Simulation summary

alpha-aluminum oxide, $\mathrm{Pt_{i}}$ center, charge -1, spin 1/2, about C1 symmetry, nucleus: Al with 5 O at 1.84 to 1.94 Å, 2.29 Å from the atom with the most spin | PBEsol on HSE06 geometries (remark: this charge is never the stable one) | ²⁷Al quadrupolar coupling constant: -11.5 MHz | ∫(ρ↑ − ρ↓) dV over the atom's Voronoi cell: 0.064 electrons
aluminum nitride, $\mathrm{Mg_{Al}}$–$\mathrm{Be_{Al}}$, charge 0, spin 1, about C1 symmetry, nucleus: Al with 4 N at 1.87 to 1.90 Å, 1.88 Å from the atom with the most spin | r2SCAN on HSE06 geometries | ²⁷Al quadrupolar coupling constant: 4.50 MHz | ∫(ρ↑ − ρ↓) dV over the atom's Voronoi cell: -0.003 electrons